Computed values

LDA+SOC predicts that Ni1 Pt3 in P4/mmm has a density of states within about 0.2 eV of the Fermi level of 1.738 states/eV per atom, a largest spin moment on one atom of 0.053 μB and a largest orbital moment on one atom, in size of 0.004 μB.
PBEsol predicts that Co3 Cu2 Ni1 Pd2 in P-4m2 has a density of states within about 0.2 eV of the Fermi level of 1.171 states/eV per atom, a spin polarisation near the Fermi level of -74.18 % and a largest spin moment on one atom of 1.772 μB.
HSEsol gives TaCoPd6 in P-6m2 (on the lattice of TaNbPd6) (remark: doubtful: the run may have ended in a false, metastable or unconverged electronic or spin state) a density of states within about 0.2 eV of the Fermi level of 0.417 states/eV per atom and a spin polarisation near the Fermi level of -37.31 %.
rSCAN predicts that Nb3Se2Te4 in P-6m2 has a density of states within about 0.2 eV of the Fermi level of 1.002 states/eV per atom.
rev-vdW-DF2 predicts that A15 Nb3Si in Pm-3n has a density of states within about 0.2 eV of the Fermi level of 1.363 states/eV per atom.
r2SCAN predicts that B4 Mn3 in Immm (under biaxial strain of -1% in the (010) plane) has a density of states within about 0.2 eV of the Fermi level of 0.330 states/eV per atom, a spin polarisation near the Fermi level of 0.85 % and a largest spin moment on one atom of 2.304 μB. In the lab, unstrained B4 Mn3 (orthorhombic, Immm) shows an ordered moment of 0.44 μB (for Mn, 4.2 K, Mn II site).
PBEsol predicts that Er1 Ir1 Si3 in I4mm has a density of states within about 0.2 eV of the Fermi level of 1.609 states/eV per atom, a spin polarisation near the Fermi level of -84.62 % and a largest spin moment on one atom of 2.471 μB.
PBEsol+SOC predicts that Cr2 Fe1 Ga1 N1 in P4/mmm (under biaxial strain of +1.2% in the (001) plane) has a density of states within about 0.2 eV of the Fermi level of 0.851 states/eV per atom, a largest spin moment on one atom of 1.315 μB and a largest orbital moment on one atom, in size of 0.061 μB.
r2SCAN gives Co1 Ir2 W1 in Cmcm a density of states within about 0.2 eV of the Fermi level of 0.823 states/eV per atom.
HSE06 gives Al1 Ba3 Ge1 Sn2 in Imm2 a density of states within about 0.2 eV of the Fermi level of 0.441 states/eV per atom, a shear modulus (Hill average) of 22.06 GPa, a Young's modulus (Hill average) of 54.06 GPa, a Poisson's ratio (Hill average) of 0.225, a longitudinal speed of sound in a polycrystal of 3.499 km/s and a transverse speed of sound in a polycrystal of 2.084 km/s.
PBEsol predicts that Mn3 Ta5 in P4/mmm has a density of states within about 0.2 eV of the Fermi level of 0.370 states/eV per atom.
LDA gives Zr2PdLi3Al2 in P3m1 a density of states within about 0.2 eV of the Fermi level of 0.614 states/eV per atom.
WC gives Ti1 V4 W1 in F-43m a density of states within about 0.2 eV of the Fermi level of 1.522 states/eV per atom.
HSE06+D3(BJ) predicts that As1 S2 in P6$_3$/mmc (remark: doubtful: it relaxed to a cell whose proportions differ from the given one's by over 8%) has a density of states within about 0.2 eV of the Fermi level of 0.326 states/eV per atom and an energy relative to the C2/m structure of 446.2 meV/atom.
r2SCAN predicts that famatinite Cu3SbS4 in I-42m (-0.8% uniaxial strain along [110]) has a density of states within about 0.2 eV of the Fermi level of 0.139 states/eV per atom, an energy relative to the unstrained cell of 0.361 meV/atom and a uniaxial stress, positive in tension of -0.675 GPa.
AM05 gives Au1 Cl6 Cs2 Rh1 in Fm-3m a density of states within about 0.2 eV of the Fermi level of 0.915 states/eV per atom.
PBEsol predicts that Co1 Fe1 Ni2 in I4/mmm ((001) plane strained biaxially by +2.4%, remaining dimensions unchanged) has a density of states within about 0.2 eV of the Fermi level of 0.747 states/eV per atom, a mean Fermi velocity of 3.191 10⁵ m/s, a spin polarisation near the Fermi level of -59.12 %, a largest spin moment on one atom of 2.775 μB, an energy relative to the unstrained cell of 16.75 meV/atom and a mean in-plane stress, positive in tension of 10.68 GPa.
r2SCAN predicts that Al4 As1 N2 Sb1 in P3m1 has a density of states within about 0.2 eV of the Fermi level of 0.257 states/eV per atom.
HSE06 predicts that Cd1 Ga1 Pt4 Y2 in P-3m1 has a density of states within about 0.2 eV of the Fermi level of 0.352 states/eV per atom.
HSE06 gives Ni3 Y2 in Cmce a density of states within about 0.2 eV of the Fermi level of 0.448 states/eV per atom, a shear modulus (Hill average) of 26.79 GPa, a Young's modulus (Hill average) of 73.85 GPa, a Poisson's ratio (Hill average) of 0.379, a longitudinal speed of sound in a polycrystal of 4.496 km/s and a transverse speed of sound in a polycrystal of 1.988 km/s.
rMS-RPBEl gives Co1 Cu1 Ni1 in P3m1 (under 8 GPa) a density of states within about 0.2 eV of the Fermi level of 0.903 states/eV per atom, a mean Fermi velocity of 3.454 10⁵ m/s, a spin polarisation near the Fermi level of -65.66 % and a largest spin moment on one atom of 1.813 μB.
r2SCAN+SOC gives ordered Ba$_{0.5}$Ca$_{0.5}$Ta$_{0.5}$Nb$_{0.5}$O$_3$ in F-43m (uniaxial strain ε = +3% along [001]) a density of states within about 0.2 eV of the Fermi level of 0.270 states/eV per atom, an energy relative to the unstrained cell of 10.63 meV/atom and a uniaxial stress, positive in tension of 8.306 GPa.
PBEsol gives CoAu5 in P4/mmm (+0.75% biaxial strain in the (001) plane) a density of states within about 0.2 eV of the Fermi level of 0.727 states/eV per atom, a spin polarisation near the Fermi level of -64.16 %, a largest spin moment on one atom of 1.770 μB, an orbital moment of the most magnetic element of 0.058 μB, an energy relative to the unstrained cell of 0.713 meV/atom and a mean in-plane stress, positive in tension of 0.897 GPa.
LDA gives Co7Pd2 in P-62m a density of states within about 0.2 eV of the Fermi level of 0.999 states/eV per atom, a spin polarisation near the Fermi level of -61.01 % and a largest spin moment on one atom of 1.653 μB.